DFT results

Compound	Space group	Case	Theory	Remark	Principal ⁸⁹Y hyperfine value (smallest in size) [MHz]	Principal ⁸⁹Y hyperfine value (middle in size) [MHz]	Principal ⁸⁹Y hyperfine value (largest in size) [MHz]
cubic Y2O3	No. 206	fluorine dopant on an oxygen site next to a fluorine dopant on an oxygen site, charge +1, spin 1/2, about C1 symmetry, nucleus: Y with 4 O at 2.19 to 2.30 Å and 2 F at 2.32 to 2.42 Å, with the most spin	HSE06 hybrid DFT	hardly checked against measurements for such a metal; this charge is never the stable one; the orbital term is left out, and may be large; the isotropic part lacks core polarization	-39.3	-39.9	-52.2